Calculated properties

GGA-PBEsol gives WCoIrRh [I-4m2, #119] a polycrystalline longitudinal elastic wave velocity v_l of 5.684 km s⁻¹, a polycrystalline transverse sound velocity of 3.163 km s⁻¹ and a Debye temperature from elastic wave velocities of 441.6 K.
r2SCAN meta-GGA gives YZnIn5 [P4/mmm, #123] a volume of 24 Å³ per atom.